First-principles data

formula	symmetry	system	lab value	functional	remark	result
A15 V₃Co	-	W_V defect, 1-in-24 replacement	-	GAM	doubtful: it includes the strain energy of another functional's geometry	ΔE_sub 0.51 eV
rhombohedral Ta₂NbWC₃	R3m, no. 160	(112̄0) slab, 7.7 Å thick film	-	r2SCAN	-	surface energy γ 3.31 J/m2
Pd6Au5Ag	P2/m	(001) surface, 6.9 Å film	-	PBEsol	-	density of states within about 0.2 eV of the Fermi energy 0.871 states/eV per atom
RuCo2Ni	P4/mmm	Au substituting for Ru, 25% Au	-	LDA	-	density of states within about 0.4 eV of the Fermi energy 1.648 states/eV per atom; spin polarization around the Fermi energy -12.50 %; total spin moment per cell 13.22 μ_B; maximum atom-resolved spin moment 1.276 μ_B
W2MoVO8	Cmm2	(010) surface, 6.8 Å film	-	HSE06	-	E_vac − E_VBM 5.73 eV
rhombohedral LiInPb₂O₆	R3, no. 146	Sn_In defect, 1-in-4 replacement	-	r2SCAN	-	a-axis length 5.519 angstrom; length of lattice vector c 14.69 angstrom; mean dopant-site bond length (CN = 6) 2.085 angstrom; ΔV/V (per-atom volumes) 0.851 %
Sm-type lithium	-	(0001) slab, 5.0 Å thick film	-	vdW-DF	-	surface energy γ 0.56 J/m2
orthorhombic Ag₃PSe₄	Pmn2₁, no. 31	Cr_Ag defect (site 2 of 2), 1-in-12 replacement	-	r2SCAN+rVV10	-	ΔE_sub 0.03 eV
hexagonal BaCu₂Al	P6₃/mmc, no. 194	(101̄0) slab, 7.4 Å thick film	-	r2SCAN	-	average nearest-neighbor distance 2.609 angstrom; vertical distance between the film's topmost and bottommost nuclei 6.391 angstrom; minimum interatomic distance 2.425 angstrom
tetragonal Ba₅CaMg₄	P4/mmm, no. 123	(101) slab, 12.6 Å thick film	-	r2SCAN	doubtful	density of states within about 0.2 eV of the Fermi energy 1.177 states/eV per atom
tetragonal YC2	I4/mmm	(001) surface, 6.1 Å film	-	LDA	-	density of states within about 0.2 eV of the Fermi energy 0.300 states/eV per atom
bcc gold	-	Co_Au defect, 1-in-32 replacement	-	BEEF-vdW	doubtful	total spin moment per cell 1.438 μ_B
As2Se3	C2/m	W substituting for As (3-fold site), 1 in 12	-	PBEsol	doubtful: the moment doesn't fit the electron count, so bands are partly filled on this k-mesh	total spin moment per cell 2.718 μ_B; maximum atom-resolved spin moment 2.032 μ_B
orthorhombic Nb₃SiN	Cmcm, no. 63	(110) slab, 9.4 Å thick film	-	PBEsol	-	work function 3.81 eV
Ca3N2	P-3m1	(11-20) surface, 11.5 Å film	-	HSEsol	-	E_vac − E_VBM 3.28 eV
rhombohedral CaTlInPbBr₆	R3, no. 146	-	-	HSE06	doubtful	me* 0.74 m0
mitrofanovite Pt₃Te₄	-	-	-	vdW-DF3-opt2	-	density of states within about 0.4 eV of the Fermi energy 0.346 states/eV per atom
CrSi2-type niobium digermanide	-	-	formation enthalpy -87.1 kJ/mol, or -0.301 eV/atom (hexagonal, 298 K, derived from disproportionation temperature and thermodynamic data)	HSE06	doubtful: it includes the strain energy of another functional's geometry	E_f -0.41 eV/atom
rhombohedral TiRuO₃	R3̄, no. 148	neutral Bᵢ defect, 40 atoms per supercell	-	PBEsol	-	theoretical HOMO-LUMO gap 0.134 eV
tetragonal NiCo₂Te₄	I4₁/amd, no. 141	neutral Niᵢ defect, 28-site supercell, all Δμ = 0 relative to the elemental phases	-	rMS-RPBEl	doubtful: it includes the strain energy of another functional's geometry	defect formation energy 0.32 eV
Hf4Ir3RhAs4	P-43m	-	-	LDA	-	enthalpy of mixing ΔH_mix from the F4̄3m end members HfRhAs and HfIrAs 0.287 meV atom⁻¹
orthorhombic NbCo	Pnma, no. 62	(001) slab, 7.5 Å thick film	-	GAM	-	density of states within about 0.2 eV of the Fermi energy 1.099 states/eV per atom
Ca4ZrPd5	P4/mmm	-	-	PET-MAD-S 1.6 (machine-learned potential)	-	lowest optical phonon frequency at Γ (imaginary shown as negative) 34.82 cm⁻¹
trigonal MgZnAl	P31m, no. 157	-	-	optB88-vdW	-	density of states within about 0.4 eV of the Fermi energy 0.329 states/eV per atom